Calculated properties

ωB97X-D3(BJ) predicts that an intermediate of the gas-phase ligand exchange Sc(Me-amd)Cp2 + AlCl3 → Sc(Me-amd)CpCl + AlCpCl2 (singlet, with both the old and the new bonds; Me-amd: N,N'-dimethylacetamidinate) has a ΔS with respect to the free reactants at 298 K and 1 bar of -192.4 J/(mol K) and an overall charge on the first reactant's atoms by Hirshfeld (stockholder) partitioning of 0.20 e.
ωB97M-V/SMD//B3LYP-D4 predicts that Si–N bond cleavage by H3PO4 together with H3O⁺ in the silicon nitride cluster model Si(NH2)2(OH)-NHSiH3 in aqueous solution (explicit solvation by 3 extra waters, 1 molar etchant in preassociated form, associative channel) (remark: this method missed its lab check) has a free energy of adduct intermediate IM3 with respect to the isolated reactants at 25 °C of -68.4 kJ/mol.